Simulation summary

CSc2 (space group Fd-3m) by PET-MAD-S 1.6 (machine-learned potential) => formation energy -0.62 eV per atom
Ge2Pt (space group Fm-3m) by r2SCAN => density of states N(E) averaged over approximately EF ± 0.4 eV 0.390 states/eV per atom
AgAsIn3SbSe2 (space group Pmm2), 3 + 3 superlattice by SOGGA => volume per atom 29.0 A^3/atom
Ag4Pd (space group Immm) by r2SCAN => volume per atom 16.7 A^3/atom
AgPtB (space group P-3m1), 4 + 4 superlattice by PET-OMat-S (machine-learned potential) => incompressibility 149 GPa
GeNb6Sb (space group Pm-3), 1 + 1 superlattice by vdW-DF-cx => density of states N(E) averaged over approximately EF ± 0.4 eV 1.036 states/eV per atom
CoB (space group Pnma) by r2SCAN (remark: doubtful: the average over energy may be far from the value at the Fermi level itself, and can even change the other way) => density of states N(E) averaged over approximately EF ± 0.4 eV 0.351 states/eV per atom
CsRbHfF4Br2 (space group Cm), 1 + 1 superlattice by WC => electron effective mass m* 3.11 m_0
As4GeSnZn2 (space group Pc), 2 + 2 superlattice by PET-OMAD-S (machine-learned potential) (remark: doubtful: a label or description may not fit the structure that was computed) => volume per atom 23.8 A^3/atom
SiS2, sheet by MS1 => electron affinity (EA) 4.66 eV
Hf4S2Se5Te (space group P3m1) by r2SCAN+D3(BJ) => ρ_calc 7.205 g cm⁻³, avg. NN distance rNN 2.637 Å, unit cell dimension a 3.735 Å, unit-cell edge length c 24.81 Å, mean nearest-neighbour (NN) distance of hafnium for a coordination number of 6 2.657 Å
Cu2AlGaO4 (space group P2/m), 1 + 1 superlattice by PBEsol => incompressibility 175 GPa